- TiCu3 (Pmmn), -2% uniaxial strain along [010]: r²SCAN (remark: without LO-TO splitting) ω_max(Γ) 277 1/cm
- In3GaSe2S2 (R3m): PET-OMat-S+D3(BJ) (machine-learned potential) (remark: without LO-TO splitting) ω_max(Γ) 285 1/cm
- La2Cr2O3S2 (I4/mmm): PET-OMat-S (machine-learned potential) (remark: not the ground state; without LO-TO splitting) ω_max(Γ) 512 1/cm
- Cr3Si-type NiV₃: r²SCAN (remark: without LO-TO splitting) ω_max(Γ) 364 1/cm
- LaRuZnB2 (I-4m2): HSE (remark: without LO-TO splitting) ω_max(Γ) 511 1/cm
- Ag₂AuTi (I4/mmm): GGA-PBEsol (remark: without LO-TO splitting) ω_max(Γ) 221 1/cm
- ordered Hg₀.₂Zn₀.₈S₀.₈Te₀.₂ (R3m): r²SCAN (remark: without LO-TO splitting) ω_max(Γ) 335 1/cm
- Al2InP3 (P6322): HSE (remark: without LO-TO splitting) ω_max(Γ) 361 1/cm
- Ba₂N (P4/nmm): HSE (remark: without LO-TO splitting) ω_max(Γ) 503 1/cm
- ordered Ge₀.₅Si₂.₅C (Amm2), pressure: 3 GPa: r²SCAN (remark: without LO-TO splitting) ω_max(Γ) 650 1/cm
- AlAuZr (F4̄3m): rev-vdW-DF2 (remark: without LO-TO splitting) ω_max(Γ) 254 1/cm
- SrMgPtGe2 (I-4m2), +0.75% biaxial strain in the (001) plane: PET-MAD-S 1.6 (machine-learned potential) (remark: without LO-TO splitting) ω_max(Γ) 284 1/cm